Simulation summary

Formula  Symmetry  Case  Method  Remark  Result
rock-salt magnesium oxide  -  defect pair of oxygen-site nitrogen and a magnesium vacancy, net charge 0, electron spin 1/2, roughly Cs local symmetry  r²SCAN on HSE06 geometries  this charge is never the stable one  total spin population on the Mg atoms 0.04 electrons; total spin population on the N atoms 0.69 electrons; total spin population on the O atoms 0.27 electrons
monoclinic zirconia  P2$_{1}$/c, monoclinic  defect pair of zirconium-site magnesium and an oxygen vacancy, S = 1/2 center of charge +1 and roughly C1 symmetry, on the O site coordinated by 3 Zr at 2.09 Å on average  HSE06  this charge is never the stable one  total spin population on the Mg atoms 0.00 electrons; total spin population on the O atoms 1.03 electrons; total spin population on the Zr atoms -0.03 electrons